Simulation summary

formula, space group, system, functional, remark, result
BaSrHgTe3, Pnma, -, r2SCAN+rVV10, -, average volume per atom 36 Å^3/atom
strontium thioaluminate, I4/m, -, r2SCAN, -, mass per unit volume 2.60 g/cm3; decomposition energy ΔEd (compound minus competing phases) 92 meV per atom; cohesive energy of the solid 4.58 eV per atom
20 um 3C-C with 6E15/cm3 doping, -, -, VASP (PBE), an upper limit, log10 of the tunneling current density at breakdown -20 A/cm²
Pd2Pt7Te8, R3m, -, r2SCAN+rVV10, -, E_f -0.3 eV per atom
ordered Ge0.75Si0.25O2, C2/m, -, HSE06, -, calculated direct band gap 4.44 eV
BaLaFeH7, F-43m, -, r2SCAN, -, E_f -0.4 eV per atom
"MgO: MgO with 1 C, 2 O, 1 Ti and 1 H added, and 1 Mg removed, in charge state +1, structure bfb425", -, -, our DFT code (PBEsol), -, energy change from the start -0.30 eV
Al2TeS2, I4_1md, zinc substitutional on aluminum, "r2SCAN+rVV10, against HSE06's band edges", -, "donor transition level below the conduction band minimum 3.52 eV; EA − EV 0.87 eV; deepest defect energy level (above the VBM or below the CBM, whichever is closer) 0.87 eV"